Calculated properties

1. regular near-interface Si–Si bond in SiO2/Si(001) model 2, 1.9 Å into the Si from interface 1, total charge 0, reaction: Si-Si + H2 → Si-H + H-Si: r2SCAN (remark: one path at one site in one model; only H's modes are counted; not checked against measurements) zero-point energy of the transition state minus that of the reactant state, with hydrogen -0.027 eV, ZPE correction to the forward barrier (D) -0.019 eV, ΔE_ZPE,rev (H) -0.115 eV, ZPE correction to the reverse activation energy (D) -0.081 eV, ΔE_ZPE (reaction, H) 0.088 eV, ZPE correction to the reaction energy (D) 0.062 eV